DFT results

When a (112̄0) slab of PtNi₂Si₄ in R3̄m (9.2-Å-thick slab) is calculated with DFT-r2SCAN, the E_surf is 1.6 J m⁻².

When a (101̄0) slab of BaZrPd₂Sb₂ in P3̄m1 (11.8-Å-thick slab) is calculated with SOGGA (remark: doubtful: it includes the strain energy of another functional's geometry), the E_surf is 1.2 J m⁻².

We ran SCAN on the (100) surface of RbLiSe in P4/nmm (11.4 Å film) (remark: doubtful: it includes the strain energy of another functional's geometry) and found that its E_surf is 0.4 J m⁻².

When a (0 1 0) slab of TaNbAu₂ in Cmm2 (4.2-Å-thick slab) is calculated with optB88-vdW (remark: doubtful: it includes the strain energy of another functional's geometry), the E_surf is 1.9 J m⁻².

We ran DFT-r2SCAN on a (0 0 1) slab of HfMoGe in Pnma (12.4-Å-thick slab) and found that its E_surf is 2.3 J m⁻².

We ran rigid-ion Morse (force field) on a (0 0 1) slab of magnesium orthogermanate in Fddd (13.5-Å-thick slab) and found that its E_surf is 1.3 J m⁻².

When the (001) surface of SrGeSe3 in C2/m (18.8 Å film) is calculated with DFT (LDA) (remark: doubtful: it includes the strain energy of another functional's geometry), the E_surf is 0.3 J m⁻².

When a (101̄0) slab of MgZn2-type Mg₂Eu (5.4-Å-thick slab) is calculated with PET-OMat-S (machine-learned potential), the E_surf is 0.6 J m⁻².

When the (110) surface of VCrMnGe in F-43m (8.1 Å film) is calculated with MACE-MPA-0 (machine-learned potential), the E_surf is 1.9 J m⁻².

When a (1 0 0) slab of Y₂Ni₂Sn in P4/mbm (3.6-Å-thick slab) is calculated with SevenNet-l3i5 (machine-learned potential), the E_surf is 1.1 J m⁻².

When a (0 0 1) slab of AgSn₂Bi in Cmcm (8.5-Å-thick slab) is calculated with DFT-r2SCAN, the E_surf is 0.4 J m⁻².

When a (0 0 1) slab of PdAuCu₃ in C2/c (4.3-Å-thick slab) is calculated with WC (remark: doubtful: it includes the strain energy of another functional's geometry), the E_surf is 1.7 J m⁻².

We ran DFT-PBEsol on a (1 1 0) slab of HfZr₃N₄ in P4/mmm (11.4-Å-thick slab) and found that its E_surf is 1.6 J m⁻².

When a (1 0 0) slab of RbNa₂TaSe₄ in I4̄2m (15.1-Å-thick slab) is calculated with DFT-PBEsol, the E_surf is 0.2 J m⁻².

We ran SevenNet-l3i5 (machine-learned potential) on a (1 0 0) slab of LaZn₃Al in I4mm (4.3-Å-thick slab) and found that its E_surf is 0.8 J m⁻².

We ran PET-OMat-S (machine-learned potential) on the (110) surface of FeNi5 in Pmmm (4.0 Å film) and found that its E_surf is 2.0 J m⁻².